First-principles data

crystal  system  functional  remark  result
Sr/Nb co-substituted Pca2₁ HfO₂ (Sr on 6.25% of cation sites, Nb on 12.5% of cation sites)  stress-free, one quasi-random Hf26Nb4Sr2O64 cell, uniform polarization reversal through the tetragonal structure  LDA  not checked against measurements; the tetragonal structure is distorted  polarization switching barrier 49.1 meV per formula unit; E_reversed − E_initial (dopants fixed in place) -17.7 meV per formula unit; c-axis spontaneous polarization, half the polarization change on switching 54.5 μC cm⁻²
wurtzite GaN with 8.33% Ca and 8.33% Hf on the cation sublattice  (0001) film at 0% biaxial strain, one quasi-random Ga40Ca4Hf4N48 cell, lowest unconstrained path found for polarization reversal in 48 formula units  r2SCAN  not checked against measurements  polarization switching barrier 89.6 meV per formula unit
polar orthorhombic (Pca21) HfO2 with Al on 3.12% of the cation sites and V on 3.12% of the cation sites  stress-free, one quasi-random Hf30AlVO64 cell, uniform polarization reversal through the tetragonal structure  r²SCAN+rVV10  not checked against measurements; the tetragonal structure is distorted  polarization switching barrier 49.3 meV per formula unit; E_reversed − E_initial (dopants fixed in place) 2.1 meV per formula unit; c-axis spontaneous polarization, half the polarization change on switching 48.1 μC cm⁻²
Ca-doped polar orthorhombic HfO₂ (Pca2₁) with Ca on 6.25% of cation sites and charge-compensating vacancies on 3.12% of O sites  (111) film at -2% biaxial strain, one quasi-random Hf30Ca2O62 cell, uniform polarization reversal through the tetragonal structure  r2SCAN  not checked against measurements; the tetragonal structure is distorted  polarization switching barrier 54.3 meV per formula unit; E_reversed − E_initial (dopants fixed in place) 48.3 meV per formula unit; c-axis spontaneous polarization, half the polarization change on switching 45.8 μC cm⁻²
polar orthorhombic (Pca21) ZrO2 with Lu on 6.25% of the cation sites and compensating vacancies on 1.56% of the O sites  (001) film at 0% biaxial strain, one quasi-random Zr30Lu2O63 cell, uniform polarization reversal through the tetragonal structure  r2SCAN  not checked against measurements  polarization switching barrier 31.4 meV per formula unit; E_reversed − E_initial (dopants fixed in place) 8.9 meV per formula unit; c-axis spontaneous polarization, half the polarization change on switching 47.1 μC cm⁻²
Be-doped polar orthorhombic HfO₂ (Pca2₁) with Be on 3.12% of cation sites and charge-compensating vacancies on 1.56% of O sites  (111) film at +2% biaxial strain, one quasi-random Hf31BeO63 cell, uniform polarization reversal with the polar and spacer layers swapping roles  r²SCAN+rVV10  not checked against measurements; another path to the same state is lower  polarization switching barrier 75.6 meV per formula unit
wurtzite AlN with 8.33% Mg and 8.33% Ge on the cation sublattice  stress-free, one quasi-random Al40Mg4Ge4N48 cell, lowest unconstrained path found for polarization reversal in 48 formula units  HSE06 on r²SCAN+rVV10 geometries  not checked against measurements  polarization switching barrier 85.1 meV per formula unit
Sc,H-codoped polar orthorhombic ZrO₂ (Pca2₁) with Sc on 3.12% of cation sites and H on 1.56% of anion sites  stress-free, one quasi-random Zr31ScO63H cell, uniform polarization reversal with oxygen crossing the cation planes, through Pbcm  PBEsol  not checked against measurements  polarization switching barrier 131.1 meV per formula unit; E_reversed − E_initial (dopants fixed in place) 0.0 meV per formula unit; c-axis spontaneous polarization, half the polarization change on switching 65.7 μC cm⁻²
Si-doped wurtzite Al₀.₇₅Sc₀.₂₅N with Si on 6.25% of cation sites and charge-compensating vacancies on 2.08% of cation sites  (0001) film at +1% biaxial strain, one quasi-random Al32Sc12Si3N48 cell, uniform polarization reversal through the layered hexagonal structure  HSE06 on r²SCAN+rVV10 geometries  not checked against measurements  polarization switching barrier 226.0 meV per formula unit
polar o-Hf₀.₅Zr₀.₅O₂ with 12.5% of the cations replaced by Ti  (001) film at 0% biaxial strain, one quasi-random Hf14Zr14Ti4O64 cell, lowest unconstrained path found for polarization reversal in 32 formula units  LDA  not checked against measurements  polarization switching barrier 38.4 meV per formula unit
Be-substituted wurtzite ZnO (25% cation-site substitution)  (0001) film at +2% biaxial strain, one quasi-random Zn36Be12O48 cell, lowest unconstrained path found for polarization reversal in 48 formula units  HSE06 on r²SCAN+rVV10 geometries  not checked against measurements  polarization switching barrier 44.5 meV per formula unit
wurtzite GaN with 16.7% Mg and 16.7% Zr on the cation sublattice  (0001) film at -2% biaxial strain, one quasi-random Ga32Mg8Zr8N48 cell, uniform polarization reversal through the layered hexagonal structure  PBEsol  not checked against measurements  polarization switching barrier 423.9 meV per formula unit; E_reversed − E_initial (dopants fixed in place) -1.1 meV per formula unit; c-axis spontaneous polarization, half the polarization change on switching 128.8 μC cm⁻²